First-principles data

| Compound | System | Method | Remark | Maximum harmonic frequency ω_max [1/cm] |
|---|---|---|---|---|
| [Fe(CN)2(H2O)4]+ in water | octahedral, doublet, ligand bound by 2 C; ligand, in any protonation state: cyanide | B3LYP-D4/C-PCM with no outer waters | - | 3797 |
| [Co(C2H5O7P2)(H2O)3] species in an aqueous medium | octahedral, quintet, ligand bound by 1 alcohol O and 2 phosphoryl O, protonated at phosphoryl O ×2; ligand, in any protonation state: 1-hydroxyethane-1,1-diphosphonate | B3LYP-D4/C-PCM with no outer waters | a ligand is largely a radical, so the oxidation state is only formal | 3826 |
| aqueous [Rh(C2H3N3)(H2O)5]³⁺ ion | octahedral, singlet, ligand bound by 1 ring N, protonated at ring N; ligand, in any protonation state: 1,2,4-triazole | B3LYP-D4/C-PCM with no outer waters | - | 3768 |
| [Ru(C5H7O2)2(H2O)2]+ in water | octahedral, doublet, ligand bound by 4 carbonyl O; ligand, in any protonation state: acetylacetonate | B3LYP-D4/C-PCM with no outer waters | - | 3796 |
| dication [Cu(C7H6N2)(H2O)5]²⁺ in water | octahedral, doublet, ligand bound by 1 ring N, protonated at ring N; ligand, in any protonation state: benzimidazole | B3LYP-D4/C-PCM with no outer waters | - | 3843 |
| Y(C6H4O2)2(H2O)4⁻ (aq) | square antiprismatic, singlet, ligand bound by 4 phenolic O; ligand, in any protonation state: catecholate | B3LYP-D4/C-PCM with no outer waters | - | 3839 |
| [Pb(HPO4)(H2O)4] species in an aqueous medium | roughly square pyramidal, singlet, ligand bound by 1 phosphoryl O, protonated at phosphoryl O; ligand, in any protonation state: phosphate | B3LYP-D4/C-PCM with no outer waters | - | 3819 |